[an optimally tuned hybrid with spin-orbit coupling] orthorhombic PaSbO5 in No. 51: computed band gap Eg = 3.17 eV
[DFT (r2SCAN)] YCu6O8 in Fm-3m, (331) surface: surface formation energy = 0.91 J/m2
[HSEsol] triclinic Y17Bi6InO36 in No. 1: computed band gap Eg = 3.62 eV
[DFT (r2SCAN)] PrCu4Ga8 in I4/mmm: crystallographic density Dx = 7.80 g cm⁻³, formation energy ΔEcp relative to the most competing phases = 61 meV/atom, DOS at the Fermi level = 0.30 per eV per atom